{"compound": "amorphous oxide with a metal composition of In:Ga:Zn = 1:3:2", "system": "O atom (neighbours Ga at 1.91 Å (which has 4 O), Ga at 1.95 Å (4 O), Zn at 2.01 Å (4 O), In at 2.29 Å (5 O); 2.62 Å from the defect) at an O vacancy (charge 0; the missing O was bonded to 2 In, 1 Ga and 1 Zn; nearest metals In at 1.4 Å, Ga at 1.6 Å, In at 2.5 Å, Zn at 2.6 Å and Ga at 3.7 Å), broadened by 1 eV, energy scale aligned to the experimental peak of ZnO", "method": "r²SCAN with half a core hole", "remark": "such values missed their lab check; a learned potential made the glass", "O K-edge absorption onset at a cross section of 0.25 Mb [eV]": 532.21, "intensity-weighted mean energy of the O K-edge absorption (528–548 eV) [eV]": 538.99, "O K-edge XAS peak position (1st of 2 peaks) [eV]": 534.8, "energy of the 2nd of 2 maxima in the oxygen K-edge X-ray absorption spectrum [eV]": 537.5}
{"compound": "InGaZnO4 in the amorphous state", "system": "O atom (neighbours In at 2.07 Å (which has 5 O), In at 2.11 Å (5 O), In at 2.18 Å (6 O)), defect-free quenched configuration #2, spectral broadening 1 eV, measured ZnO peak used as the energy calibration standard", "method": "r²SCAN with a full core hole", "remark": "such values missed their lab check; a learned potential made the glass", "O K-edge absorption onset at a cross section of 0.25 Mb [eV]": 531.23, "intensity-weighted mean energy of the O K-edge absorption (528–548 eV) [eV]": 538.28, "O K-edge XAS peak position (1st of 4 peaks) [eV]": 532.7, "energy of the 2nd of 4 maxima in the oxygen K-edge X-ray absorption spectrum [eV]": 536.5, "energy of the 3rd of 4 peaks in the O K-edge XAS spectrum [eV]": 539.1, "E_peak (O K-edge XAS, peak 4 of 4) [eV]": 543.6}
{"compound": "amorphous oxide with a metal composition of In:Ga:Zn = 1:1:2", "system": "O atom (neighbours Ga at 1.80 Å (which has 4 O), Ga at 1.96 Å (6 O), In at 2.09 Å (5 O)), defect-free quenched configuration #2, spectral broadening 1 eV, measured ZnO peak used as the energy calibration standard", "method": "r²SCAN with half a core hole", "remark": "such values missed their lab check; a learned potential made the glass", "O K-edge absorption onset at a cross section of 0.25 Mb [eV]": 532.04, "intensity-weighted mean energy of the O K-edge absorption (528–548 eV) [eV]": 539.34, "O K-edge XAS peak position (1st of 4 peaks) [eV]": 535.8, "energy of the 2nd of 4 maxima in the oxygen K-edge X-ray absorption spectrum [eV]": 537.7, "energy of the 3rd of 4 peaks in the O K-edge XAS spectrum [eV]": 540.2, "E_peak (O K-edge XAS, peak 4 of 4) [eV]": 545.9}
{"compound": "amorphous In-Zn-O with In:Zn = 1:3", "system": "O atom (neighbours Zn at 1.95 Å (which has 3 O), Zn at 1.98 Å (4 O), In at 2.09 Å (5 O), In at 2.13 Å (6 O); 2.78 Å from the defect) at an O vacancy (charge 0; the missing O was bonded to 2 In and 2 Zn; nearest metals Zn at 1.6 Å, In at 2.0 Å, Zn at 2.2 Å, In at 2.6 Å and Zn at 2.7 Å), broadened by 1 eV, energy scale aligned to the experimental peak of ZnO", "method": "r²SCAN with half a core hole", "remark": "such values missed their lab check; a learned potential made the glass; it may ionize in a larger cell", "O K-edge absorption onset at a cross section of 0.25 Mb [eV]": 531.39, "intensity-weighted mean energy of the O K-edge absorption (528–548 eV) [eV]": 538.97, "O K-edge XAS peak position (1st of 2 peaks) [eV]": 535.5, "energy of the 2nd of 2 maxima in the oxygen K-edge X-ray absorption spectrum [eV]": 537.9}
{"compound": "amorphous In-Ga-Zn oxide (In:Ga:Zn = 3:1:1)", "system": "O atom (of those within 4 Å) whose 1s level changes most at an O vacancy (charge +2)", "method": "LAK with a full core hole on r²SCAN geometries", "remark": "such values missed their lab check; a learned potential made the glass; some sites aren't minima in HSE06; some sites include a lasting rearrangement of the glass", "O K-edge XAS leading-edge position at a cross section of 0.25 Mb, averaged across 16 absorbing sites, with 1 eV broadening and energies calibrated to the measured ZnO peak [eV]": 531.65, "O K-edge onset (σ = 0.25 Mb, 1 eV broadening, calibrated to expt. ZnO peak, min. of 16 sites) [eV]": 530.84, "onset energy E_onset of the O K absorption edge at 0.25 Mb (largest of 16 site values, 1 eV broadening, calibrated against the measured ZnO peak) [eV]": 532.66, "SD (1σ) of the O K-edge XANES onset energy over 16 sites [eV]": 0.51, "mean O K-edge onset energy of the 3 sites coordinated by 2 In and 1 Ga (at a cross section of 0.25 Mb, 1 eV broadening, aligned to the experimental ZnO peak) [eV]": 531.48, "O K-edge XAS onset energy averaged over the 3 sites coordinated by 3 In (at a cross section of 0.25 Mb, broadened by 1 eV, aligned to the experimental ZnO peak) [eV]": 531.16}
{"compound": "amorphous oxide with a metal composition of In:Ga:Zn = 4:1:1", "system": "O atom (neighbours In at 2.10 Å (which has 5 O), In at 2.19 Å (6 O), In at 2.27 Å (6 O), In at 2.33 Å (6 O)), defect-free quenched configuration #2, spectral broadening 1 eV, measured ZnO peak used as the energy calibration standard", "method": "r²SCAN with a full core hole", "remark": "such values missed their lab check; a learned potential made the glass", "O K-edge absorption onset at a cross section of 0.25 Mb [eV]": 531.42, "intensity-weighted mean energy of the O K-edge absorption (528–548 eV) [eV]": 538.15, "O K-edge XAS peak position (1st of 2 peaks) [eV]": 533.3, "energy of the 2nd of 2 maxima in the oxygen K-edge X-ray absorption spectrum [eV]": 538.6}
{"compound": "amorphous oxide with a metal composition of In:Ga:Zn = 4:2:3", "system": "O atom (neighbours Ga at 1.90 Å (which has 4 O), Ga at 1.99 Å (4 O), In at 2.19 Å (5 O), In at 2.54 Å (5 O); 2.11 Å from the defect) at an O vacancy (charge +2; the missing O was bonded to 3 In; nearest metals In at 2.3 Å, In at 2.4 Å, In at 2.7 Å, Ga at 3.0 Å and Zn at 3.1 Å), broadened by 1 eV, energy scale aligned to the experimental peak of ZnO", "method": "r²SCAN with a full core hole", "remark": "such values missed their lab check; a learned potential made the glass; includes a lasting rearrangement of the glass", "O K-edge absorption onset at a cross section of 0.25 Mb [eV]": 531.89, "intensity-weighted mean energy of the O K-edge absorption (528–548 eV) [eV]": 538.62, "O K-edge XAS peak position (1st of 4 peaks) [eV]": 533.4, "energy of the 2nd of 4 maxima in the oxygen K-edge X-ray absorption spectrum [eV]": 535.5, "energy of the 3rd of 4 peaks in the O K-edge XAS spectrum [eV]": 538.2, "E_peak (O K-edge XAS, peak 4 of 4) [eV]": 546.5}
{"compound": "amorphous Ga2O3", "system": "O atom (neighbours Ga at 1.77 Å (which has 4 O), Ga at 1.94 Å (3 O), Ga at 1.95 Å (6 O); 3.23 Å from the defect) at an O vacancy (charge 0; the missing O was bonded to 3 Ga; nearest metals Ga at 1.7 Å, Ga at 1.9 Å, Ga at 3.1 Å, Ga at 3.2 Å and Ga at 3.7 Å), 1 eV broadening, energy scale calibrated to ZnO's measured peak", "method": "r²SCAN with a full core hole", "remark": "such values missed their lab check; a learned potential made the glass; includes a lasting rearrangement of the glass", "O K-edge absorption onset at a cross section of 0.25 Mb [eV]": 532.61, "intensity-weighted mean energy of the O K-edge absorption (528–548 eV) [eV]": 539.15, "O K-edge XAS peak position (1st of 3 peaks) [eV]": 535.3, "energy of the 2nd of 3 maxima in the oxygen K-edge X-ray absorption spectrum [eV]": 537.9, "energy of the 3rd of 3 peaks in the O K-edge XAS spectrum [eV]": 545.9}
{"compound": "amorphous oxide with a metal composition of In:Ga:Zn = 1:2:1", "system": "O atom (of a hydroxyl; neighbours In at 2.21 Å (which has 6 O), In at 2.25 Å (5 O); H at 0.977 Å; 0.98 Å from the defect) at interstitial H (charge +1; as a hydroxyl; nearest metals Ga at 2.4 Å, In at 2.6 Å, In at 2.7 Å, In at 2.9 Å and In at 3.0 Å), broadened by 1 eV, energy scale aligned to the experimental peak of ZnO", "method": "LAK with a full core hole on r²SCAN geometries", "remark": "such values missed their lab check; a learned potential made the glass", "O K-edge absorption onset at a cross section of 0.25 Mb [eV]": 533.16, "intensity-weighted mean energy of the O K-edge absorption (528–548 eV) [eV]": 539.14, "O K-edge XAS peak position (1st of 2 peaks) [eV]": 534.8, "energy of the 2nd of 2 maxima in the oxygen K-edge X-ray absorption spectrum [eV]": 538.7}
{"compound": "amorphous oxide with a metal composition of In:Ga:Zn = 5:1:3", "system": "O atom (neighbours Zn at 2.11 Å (which has 4 O), In at 2.12 Å (5 O), Zn at 2.20 Å (5 O), In at 2.32 Å (5 O); 2.54 Å from the defect) at an O vacancy (charge +2; the missing O was bonded to 3 In; nearest metals In at 2.3 Å, In at 2.6 Å, In at 2.6 Å, Zn at 2.9 Å and In at 2.9 Å), broadened by 1 eV, energy scale aligned to the experimental peak of ZnO", "method": "r²SCAN with a full core hole", "remark": "such values missed their lab check; a learned potential made the glass", "O K-edge absorption onset at a cross section of 0.25 Mb [eV]": 531.06, "intensity-weighted mean energy of the O K-edge absorption (528–548 eV) [eV]": 538.03, "O K-edge XAS peak position (1st of 3 peaks) [eV]": 532.6, "energy of the 2nd of 3 maxima in the oxygen K-edge X-ray absorption spectrum [eV]": 537.3, "energy of the 3rd of 3 peaks in the O K-edge XAS spectrum [eV]": 544.4}
{"compound": "amorphous oxide with a metal composition of In:Ga:Zn = 2:1:1", "system": "random O atom, without defects", "method": "r²SCAN with a full core hole", "remark": "such values missed their lab check; a learned potential made the glass", "O K-edge XAS onset energy averaged over the 4 sites coordinated by 3 In (at a cross section of 0.25 Mb, broadened by 1 eV, aligned to the experimental ZnO peak) [eV]": 531.07, "mean O K-edge onset energy of the 5 sites coordinated by 3 In and 1 Zn (at a cross section of 0.25 Mb, 1 eV broadening, aligned to the experimental ZnO peak) [eV]": 531.67, "O K-edge XAS onset energy averaged over the 5 sites coordinated by 4 In (at a cross section of 0.25 Mb, broadened by 1 eV, aligned to the experimental ZnO peak) [eV]": 531.50, "mean O K-edge onset energy of the 3 sites coordinated by 1 In and 2 Ga (at a cross section of 0.25 Mb, 1 eV broadening, aligned to the experimental ZnO peak) [eV]": 532.38, "O K-edge NEXAFS centroid position (528 to 548 eV, broadened by 1 eV, energy axis calibrated on the experimental ZnO peak, mean of 32 absorbing sites) [eV]": 538.42, "O K-edge NEXAFS centroid position over 528–548 eV, lowest among 32 sites, after broadening by 1 eV and aligning to the peak measured for ZnO [eV]": 538.07}
{"compound": "amorphous oxide with a metal composition of In:Ga:Zn = 10:1:1", "system": "O atom (neighbours In at 2.06 Å (which has 4 O), In at 2.20 Å (6 O), In at 2.20 Å (6 O), In at 2.42 Å (5 O); 2.83 Å from the defect) at an O vacancy (charge 0; the missing O was bonded to 2 In and 1 Ga; nearest metals Ga at 1.8 Å, In at 2.1 Å, In at 2.6 Å, In at 3.1 Å and In at 3.2 Å), broadened by 1 eV, energy scale aligned to the experimental peak of ZnO", "method": "r²SCAN with a full core hole", "remark": "such values missed their lab check; a learned potential made the glass; it may ionize in a larger cell", "O K-edge absorption onset at a cross section of 0.25 Mb [eV]": 531.29, "intensity-weighted mean energy of the O K-edge absorption (528–548 eV) [eV]": 538.15, "O K-edge XAS peak position (1st of 3 peaks) [eV]": 533.5, "energy of the 2nd of 3 maxima in the oxygen K-edge X-ray absorption spectrum [eV]": 539.0, "energy of the 3rd of 3 peaks in the O K-edge XAS spectrum [eV]": 541.8}
{"compound": "amorphous oxide with a metal composition of In:Ga:Zn = 2:2:1", "system": "O atom (neighbours Ga at 1.81 Å (which has 4 O), In at 2.01 Å (5 O), Zn at 2.07 Å (4 O)), defect-free quenched configuration #4, spectral broadening 1 eV, measured ZnO peak used as the energy calibration standard", "method": "r²SCAN with a full core hole", "remark": "such values missed their lab check; a learned potential made the glass", "O K-edge absorption onset at a cross section of 0.25 Mb [eV]": 531.32, "intensity-weighted mean energy of the O K-edge absorption (528–548 eV) [eV]": 538.53, "O K-edge XAS peak position (1st of 2 peaks) [eV]": 535.3, "energy of the 2nd of 2 maxima in the oxygen K-edge X-ray absorption spectrum [eV]": 537.7}
{"compound": "amorphous In-Ga-Zn oxide (In:Ga:Zn = 2:1:2)", "system": "mean spectrum of 8 random O atoms, defect-free, quenched sample 2, 1 eV broadening, energy scale calibrated to ZnO's measured peak", "method": "r²SCAN with half a core hole", "remark": "such values missed their lab check; a learned potential made the glass", "O K-edge absorption onset at a cross section of 0.25 Mb [eV]": 531.56, "intensity-weighted mean energy of the O K-edge absorption (528–548 eV) [eV]": 538.64, "O K-edge XAS peak position (1st of 3 peaks) [eV]": 534.1, "energy of the 2nd of 3 maxima in the oxygen K-edge X-ray absorption spectrum [eV]": 537.0, "energy of the 3rd of 3 peaks in the O K-edge XAS spectrum [eV]": 539.7}